Calculated properties

With r2SCAN, we obtain for MgNaP (P4/nmm) a CBM effective mass of 0.37 m_e.
Calculations on NiO6PbSe2 (Pnma) with r2SCAN+U yield a CBM effective mass of 1.90 m_e.
Calculations on CdO (Fm-3m) with HSE06 with spin–orbit coupling yield a CBM effective mass of 0.17 m_e. Experiment gives it an electron mass of 0.3 m_e.
Calculations on H6O6Rb2Sn (R-3) with r2SCAN yield a CBM effective mass of 0.43 m_e.
With r2SCAN+U, we obtain for Sr3MnSn2O9 (P-3m1) a CBM effective mass of 0.62 m_e.
Calculations on C14H8Cl4K2O5 (C2/c) with r2SCAN+rVV10 yield a CBM effective mass of 4.40 m_e.
With r2SCAN+rVV10, we obtain for Br4Cl2Fr2Te (I4/mmm) a CBM effective mass of 0.52 m_e.
Calculations on Ba2O6ReZn (Fm-3m) with r2SCAN yield a CBM effective mass of 2.60 m_e.
With r2SCAN+rVV10, we obtain for AgBr8KLa2 (P2/m) a CBM effective mass of 20.00 m_e.
Calculations on Bi2CaF8 (C2/m) with r2SCAN yield a CBM effective mass of 1.40 m_e.
With r2SCAN, we obtain for ClO4RbSZn (P2_1/c) a CBM effective mass of 0.53 m_e.
Calculations on AlS (Imm2) with r2SCAN yield a CBM effective mass of 0.51 m_e.
With r2SCAN+rVV10, we obtain for C9H19ClN2O2S2Si (Pc) a CBM effective mass of 22.00 m_e.
With r2SCAN+rVV10, we obtain for C15H15NO (P2_1) a CBM effective mass of 4.50 m_e.
Calculations on AgO6WZn2 (P1) with r2SCAN yield a CBM effective mass of 9.50 m_e.
Calculations on BaMnSe4Sn2 (Cmcm) with r2SCAN+rVV10 yield a CBM effective mass of 0.70 m_e.
With r2SCAN+U, we obtain for corundum-type Co4Nb2O9 a CBM effective mass of 5.30 m_e.
Calculations on BiNiO6Rh (P4_2nm) with r2SCAN+U yield a CBM effective mass of 2.10 m_e.
With r2SCAN, we obtain for K2ThO3 (C2/m) a CBM effective mass of 0.52 m_e.
Calculations on Cl5Rb2SU (I4mm) with r2SCAN+U yield a CBM effective mass of 7.40 m_e.
Calculations on AlCdCl6Na (P312) with r2SCAN+rVV10 yield a CBM effective mass of 0.46 m_e.
With r2SCAN+rVV10, we obtain for Br8In2Pb3 (C2/m) a CBM effective mass of 0.55 m_e.
With r2SCAN, we obtain for F2IRb (R-3m) a CBM effective mass of 0.90 m_e.
Calculations on BaCaI4 (P2/m) with r2SCAN+rVV10 yield a CBM effective mass of 0.70 m_e.
Calculations on Li4CaAs2 (R-3m) with r2SCAN yield a CBM effective mass of 0.44 m_e.
Calculations on AuCuSSe3 (P2_1/m) with r2SCAN yield a CBM effective mass of 0.39 m_e.
Calculations on Br6KRb2Tl3 (C2/m) with r2SCAN+rVV10 yield a CBM effective mass of 0.45 m_e.
Calculations on NaO12V3Zr2 (R-3c) with r2SCAN yield a CBM effective mass of 2.90 m_e.
With r2SCAN+rVV10, we obtain for K2S4TbTm (P2/m) a CBM effective mass of 0.57 m_e.
With r2SCAN, we obtain for As2InNa3 (P2_1/c) a CBM effective mass of 0.11 m_e.
Calculations on Mn2(PO4)Cl (Pna21) with r2SCAN+U yield a CBM effective mass of 0.46 m_e.
With r2SCAN, we obtain for KNi2Se3 (R-3m) a CBM effective mass of 0.38 m_e.